Simulation summary

orthorhombic Sn2Hg3K2S8 (space group Aea2, no. 41); DFT-HSE06; calculated minimum direct band gap 2.89 eV; calculated electronic band gap Eg with SOC included 2.13 eV; calculated minimum vertical band gap in the presence of SOC 2.89 eV [experiment: band gap 2.4 eV (α, orthorhombic)]
monoclinic N2H8PdCl6 (space group P2_1/c, no. 14); r2SCAN+rVV10; n-type DOS effective mass 1.2 mₑ; effective conduction band density of states (300 K) 3.3e+19 cm^-3; energy separation to the next conduction band 0.00 eV; hole effective mass 2.1 mₑ; density-of-states mass md* for holes 4.3 mₑ; NV (300 K) 2.2e+20 cm^-3
monoclinic NiCoSb6 (space group C2/m, no. 12); DFT-r2SCAN; worst-axis ρ0λ 39.5 ×10⁻¹⁶ Ω m²
rhombohedral Al2ZnAgY4 (space group R-3m, no. 166); DFT-r2SCAN; small-sphere absorption in water over the 400–700 nm range 15 μm²/μm³; small-sphere absorption in water over the 700–1350 nm range 4.6 μm²/μm³
CaLaNpO6 (space group P-31c); DFT-HSE06; calculated minimum direct band gap 3.03 eV; calculated electronic band gap Eg with SOC included 2.68 eV; calculated minimum vertical band gap in the presence of SOC 2.68 eV
rhombohedral Zn17ZrMg (space group R3m, no. 160); DFT-r2SCAN; free-carrier plasma energy without interband screening 3.87 eV; smallest eigenvalue of the unscreened plasma frequency tensor 3.79 eV; lowest plasmon frequency 12.67 eV; localised surface plasmon Q factor (−ε1/ε2) for 633 nm light 0.02; solar-weighted absorptance of an optically thick sample 32 %; luminous transmittance T_lum for a 10 nm thin film 11 %
orthorhombic La5Si2P2 (space group Cmce, no. 64); r2SCAN+rVV10; C44 28.5 GPa; C55 35.3 GPa; C66 14.6 GPa
orthorhombic Ni2CoSc2 (space group Immm, no. 71); DFT-r2SCAN; unsigned quadrupole coupling constant (QCC) of Co 22.5 MHz; highest zero-field quadrupole resonance frequency of the Co nuclei 4.56 MHz; principal component of the electric field gradient at the nickel site -3.85 ×10²¹ V/m²; Ni quadrupolar asymmetry parameter ηQ 0.86; unsigned quadrupole coupling constant (QCC) of Ni 15.1 MHz; highest zero-field quadrupole resonance frequency of the Ni nuclei 8.41 MHz
tetragonal InNiIO6 (space group P4_2nm, no. 102); r2SCAN shifted to the HSE06 gap; refractive index n (λ → ∞) 2.03; high-frequency dielectric constant 4.11; optical constant n at 589 nm 2.09; Δn(λ → ∞) 0.072; optical anisotropy Δn (589 nm) 0.066; direct optical absorption onset E_onset at 1 μm⁻¹ 3.38 eV
rhombohedral CuSbSe2 (space group R3m, no. 160); r2SCAN+rVV10; average Bader charge of Cu 0.30 e; average Bader charge of Sb 0.82 e; average Bader charge of Se -0.56 e
tetragonal AlLi2F6 (space group P4_2/mnm, no. 136); DFT-HSE06; calculated minimum direct band gap 0.55 eV
monoclinic Rh3Tm2Ge5 (space group C2/c, no. 15); DFT-r2SCAN; C44 64.9 GPa; C55 35.2 GPa; C66 63.4 GPa; C15 24.7 GPa; C25 -0.1 GPa; C35 -7.1 GPa
monoclinic LaBa5 (space group P2/m, no. 10); DFT-r2SCAN; principal component of the electric field gradient at the lanthanum site 2.09 ×10²¹ V/m²; La quadrupolar asymmetry parameter ηQ 0.71; unsigned quadrupole coupling constant (QCC) of La 10.4 MHz; highest zero-field quadrupole resonance frequency of the La nuclei 2.12 MHz
Li2UNpN4 (space group I-4m2); DFT-r2SCAN; formation energy -1.34 eV/atom
tetragonal AuAg2Sr5 (space group I4/mcm, no. 140); DFT-r2SCAN; interband part of Im ε(ω) at a photon energy of 0.5 eV 66; interband part of Im ε(ω) at a photon energy of 0.75 eV 51; interband part of Im ε(ω) at a photon energy of 1 eV 35; interband part of Im ε(ω) at a photon energy of 1.25 eV 20; interband part of Im ε(ω) at a photon energy of 1.5 eV 16; interband part of Im ε(ω) at a photon energy of 2 eV 7.7
CaAu3Sn (space group P4/nmm); DFT-r2SCAN; atomic volume 22.8 Å^3/atom
monoclinic Mn8O13F3 (space group Pm, no. 6); r2SCAN+U; average Bader charge of Mn 2.00 e; average Bader charge of O -1.06 e; average Bader charge of F -0.73 e
trigonal AmCu3S3 (space group P-31m, no. 162); DFT-r2SCAN; Cu 3d projected DOS at the Fermi level (states/eV per Cu atom) 0.21; Am 6d projected DOS at the Fermi level (states/eV per Am atom) 0.086; Am 5f projected DOS at the Fermi level (states/eV per Am atom) 1.90; S 3p projected DOS at the Fermi level (states/eV per S atom) 0.28
monoclinic PdCoSb6 (space group C2/m, no. 12); r2SCAN+rVV10; magnetic moment at the Co site 0.32 μB; magnetic moment at the Pd site 0.03 μB
rhombohedral CuAg3F8 (space group R-3m, no. 166); DFT-HSE06; calculated VBM–CBM gap 0.00 eV
triclinic C6H6LaNO8S (space group P-1, no. 2); DFT-r2SCAN; Eg (r2SCAN, no SOC) 3.25 eV
Hf3GeO8 (space group I-42m); DFT-r2SCAN; modulus of rigidity (G) 53.7 GPa; modulus of elasticity 149 GPa; negative ratio of transverse to axial strain 0.39; ρ 9.43 g cm⁻³; modulus of hydrostatic compression 227 GPa; universal anisotropy factor AU 5.6
Tl3Sn2TaS6 (space group C2/m); r2SCAN+rVV10; formation energy -0.69 eV/atom
NbCuGa (space group Amm2); DFT-r2SCAN; free-carrier plasma energy without interband screening 2.75 eV; lowest plasmon frequency 17.43 eV; localised surface plasmon Q factor (−ε1/ε2) for 633 nm light 0.11; solar-weighted absorptance of an optically thick sample 41 %; luminous transmittance T_lum for a 10 nm thin film 23 %; energy width ΔE of the hyperbolic window 0.00 eV
monoclinic CuSc3Ge3 (space group C2/m, no. 12); DFT-r2SCAN; CIELAB lightness 75; CIELAB red-green coordinate a* 0.00; CIE 1976 b* coordinate 1; C* (CIELAB color) 1
Ni5P6TeO24 (space group R3); r2SCAN+U shifted to the HSE06 gap; refractive index n (λ → ∞) 3.84; high-frequency dielectric constant 14.8; optical constant n at 589 nm 1.51; Δn(λ → ∞) 1.025; optical anisotropy Δn (589 nm) 0.055; direct optical absorption onset E_onset at 1 μm⁻¹ 0.35 eV
monoclinic AuBaLiS2 (space group P2/c, no. 13); r2SCAN+rVV10; minimum gold–sulfur bond distance d_min 2.30 Å; minimum lithium–sulfur bond distance d_min 2.63 Å; minimum barium–sulfur bond distance d_min 3.12 Å
monoclinic Pt2Ni2TiHf2As4 (space group Pm, no. 6); DFT-r2SCAN; principal component of the electric field gradient at the titanium site -1.69 ×10²¹ V/m²; Ti quadrupolar asymmetry parameter ηQ 0.74; unsigned quadrupole coupling constant (QCC) of Ti 10.1 MHz; highest zero-field quadrupole resonance frequency of the Ti nuclei 2.04 MHz
trigonal AlNi4Zr2Sb (space group P-3m1, no. 164); DFT-r2SCAN (remark: metallic, and in good metals electrons carry most of the heat); B/G ratio 2.12; longitudinal wave speed cL 5.80 km/s; vt 3.12 km/s; Debye velocity 3.49 km/s; Debye temperature 419 K; glass limit of κ_lat 1.1 W/m-K
NdPt2Si2 (space group P4/nmm); DFT-r2SCAN; atomic volume 17.8 Å^3/atom
Y4AlSe2 (space group Cmcm); r2SCAN+rVV10; atomic volume 26.2 Å^3/atom
monoclinic IrInBr6 (space group C2, no. 5); r2SCAN+rVV10 shifted to the HSE06 gap; direct optical absorption onset E_onset at 1 μm⁻¹ 3.36 eV; calculated onset–gap separation (E_onset − E_gap) 0.20 eV; direct optical absorption onset E_onset at 10 μm⁻¹ 3.54 eV; direct absorption coefficient at 589 nm 0.00 per μm; maximum theoretical PV efficiency for a 0.5-micrometer-thick absorber (direct absorption only) 2.0 %